Simulation summary

| Compound | Space group | Case | Method | Remark | Result |
|---|---|---|---|---|---|
| SnPb2S3 | I4/mmm, #139 | - | hybrid DFT (HSE06) | doubtful: it includes the strain energy of another functional's geometry | heat of formation -0.49 eV/atom |
| Al3In2P4Sb | Imm2, #44 | at the lattice parameters of In2Al3As4Sb | hybrid DFT (HSE06) | - | calculated minimum direct band gap 1.376 eV |